Simulation summary

Formula	Functional	Remark	Thermochemical onset at 0 K [eV]
the gas-phase dissociative ionization e⁻ + SnH2(OH)2 → SnH2(OH) + OH⁺ + 2 e⁻	B2GP-PLYP-D3(BJ)//ωB97X-D3(BJ)	not checked against measurements	16.87
the gas-phase dissociative electron attachment e⁻ + SiFBr3 → SiFBr2 + Br⁻	ωB97M-V//ωB97X-D3(BJ)	not checked against measurements	0.69
gas-phase ion-pair process e⁻ + In(SiH3)2 → In(SiH3)⁺ + SiH3⁻ + e⁻	PBE0-D3(BJ)//ωB97X-D3(BJ)	not checked against measurements	7.08
the gas-phase dissociative ionization e⁻ + SnH2(C2H4) → SnH2⁺ (as loosely held pieces) + C2H4 + 2 e⁻	r2SCAN-D4//ωB97X-D3(BJ)	not checked against measurements	8.50
polar dissociation of an isolated CrI2 molecule to CrI⁺ and I⁻ by electron impact	ωB97M-V//ωB97X-D3(BJ)	not checked against measurements	7.37
gas-phase dissociative electron attachment e⁻ + SiF3(StBu) → SiF2(StBu)⁻ + F	r2SCAN-D4//ωB97X-D3(BJ)	not checked against measurements	4.72
dissociative ionization of gas-phase MgClBr by electron impact to give MgBr⁺ + Cl + 2e⁻	ωB97M-V//ωB97X-D3(BJ)	not checked against measurements	12.31
AlH3⁻ + PH3⁺ ion-pair channel of gas-phase AlH3(PH3) under electron impact	ωB97M-V//ωB97X-D3(BJ)	not checked against measurements	10.11
gas-phase dissociative electron attachment e⁻ + Mo(NtBu)2Me2 → Mo(NtBu)2Me + CH3⁻	r2SCAN-D4//ωB97X-D3(BJ)	not checked against measurements	2.96
polar dissociation of an isolated WH2Cl3 molecule to WH2Cl2⁺ and Cl⁻ by electron impact	CCSD(T)//ωB97X-D3(BJ)	not checked against measurements; a structure keeps a stray imaginary mode	8.18
the gas-phase dissociative electron attachment e⁻ + InMe2(NMe3) → InMe2⁻ + NMe3	PBE0-D3(BJ)//ωB97X-D3(BJ)	not checked against measurements	-0.52
gas-phase ion-pair formation e⁻ + GaH2(NMe2) → GaH2⁺ + NMe2⁻ + e⁻	CCSD(T)//ωB97X-D3(BJ)	not checked against measurements	10.06